r2SCAN+rVV10 gives the coincidence interface of Cu(111) with two sheets of graphene (matched at 12:13 surface cells, rotated by 16.1°, graphene strained by -1.5% and -1.5%) (remark: an idealized interface) a lowest formation energy of an interfacial Cu vacancy (against bulk Cu) of 0.91 eV and a lowest formation energy of an interfacial Cu interstitial (against bulk Cu) of 0.85 eV.
r2SCAN+rVV10 predicts that the coherent interface of Cu(111) with two sheets of h-BN (matched at 1:1 surface cells, rotated by 0°, BN strained by 0.7% and 0.7%) (remark: an idealized interface) has a lowest formation energy of an interfacial Cu vacancy (against bulk Cu) of 0.94 eV and a lowest formation energy of an interfacial Cu interstitial (against bulk Cu) of 1.25 eV.